Calculated properties

formula	space group	theory	result
copper molybdate-III	-	r2SCAN+U	minimum optical vibrational frequency 105 cm⁻¹
InTeS	P21/c	r2SCAN+rVV10	minimum optical vibrational frequency -14 cm⁻¹; frequency of the highest optical mode at the Γ point (LO–TO splitting included) 322 cm⁻¹